Simulation summary

orthorhombic CaZrO3 (space group Pnma), oxygen-site chlorine, on the 4c site with fractional coordinates (0.46, 0.25, 0.61) | r2SCAN with HSE06 band edges (remark: further charges may be stable) | number of unpaired electrons in the +1 charge state 0.00 | number of unpaired electrons in the 0 charge state 1
2H-MoS2 (space group P63/mmc), vacancy on the sulfur sublattice next to sulfur-site chlorine | DFT (r2SCAN) (remark: Cl_S–v_S(+1) has its parts in two layers) | ΔE relative to the closest pair (lowest found, q = +1, d = 4.44 Å) 0.05 eV | ΔE relative to the closest pair (lowest found, q = +1, d = 4.77 Å) 0.02 eV
Zr-Rh-Sn compound ZrRhSn (space group P-62c), (0001) surface plane, Zr3Rh-terminated, with Rh beneath and, on the other side, Rh-terminated, with 3 Sn beneath | DFT (r2SCAN) | average surface energy 1.88 J/m2 | isotropic part of the mean tensile surface stress 1.3 N/m
Zn2MoO4(TeO3) (space group P21), oxygen-site nitrogen, under growth conditions most conducive to the defect, on the 2a site at (0.5, 0.11, 0.73) | r2SCAN with HSE06 band edges | formation energy at the VBM for charge state +3 0.34 eV | formation energy at the VBM for charge state +2 1.31 eV | formation energy at the VBM for charge state +1 2.63 eV | formation energy at the VBM for charge state 0 4.08 eV | formation energy at the VBM for charge state -1 5.77 eV
Al4B6O15 (space group R3), boron on the aluminum site, crystallographic site 3a located at 0, 0, 0 | r2SCAN with HSE06 band edges | number of unpaired electrons in the +1 charge state 1 | number of unpaired electrons in the 0 charge state 0.00 | number of unpaired electrons in the -1 charge state 1 | number of unpaired electrons in the -2 charge state 0.00
CuZn2AlSe4 (space group I-42m) | DFT (r2SCAN) | volume per atom 22.2 A^3/atom
Sb2AsS2 (space group C2/m), N on S's site, site 4i at 0.4 0 0.07 | hybrid DFT (HSE06) | acceptor level (0/−1) above E_v 0.00 eV | acceptor level (0/−1) below E_c 0.64 eV
La2MgPtO6 (space group P21/c), (010) surface, ending in 2 O over La | DFT (r2SCAN) | offset of the empty surface band minimum below the bulk CBM 1.72 eV | isotropic surface stress f (tensile positive) 0.5 N/m
Mo0.25Sn0.75Ni3 (space group Pmmn), random alloy | DFT (r2SCAN) | average first-neighbour Mo–Ni interatomic distance 2.55 angstrom | average first-neighbour Sn–Ni interatomic distance 2.62 angstrom
Tm2Mo3Si4 (thulium molybdenum silicide) (space group P21/c), (001) surface plane, Mo-terminated, with Tm beneath | DFT (r2SCAN) | work function Φ 3.59 eV
B2 ZrPd (100) surface (space group Pm-3m), terminated by a half-occupied layer of Pd, with Zr beneath | DFT (r2SCAN) | isotropic surface stress f (tensile positive) 1.3 N/m
MgAl2S4 (magnesium aluminum sulfide) (space group R-3m), aluminum-site beryllium | r2SCAN+rVV10 with HSE06 band edges (remark: further charges may be stable) | acceptor level (0/−1) above E_v 0.79 eV | acceptor level (0/−1) below E_c 2.19 eV